Computed values

Crystal, Space group, Case, Method, Remark, Threshold defect concentration (lowering the lattice thermal conductivity at 300 K by 10%) [cm⁻³], Threshold defect concentration (lowering the lattice thermal conductivity at 300 K by 50%) [cm⁻³]
zinc-blende InAs, F-43m, "Cr on In's site, charge +1, 2 unpaired electrons, no free-carrier scattering", r²SCAN + T-matrix and Boltzmann transport, this method missed its lab check on dopants that give free carriers; the defect's scattering is probably a little low; leaves out scattering by the defect's spin or reorientation; the host's gap nearly or wholly closes in this functional, 1.7e+19, 2.7e+20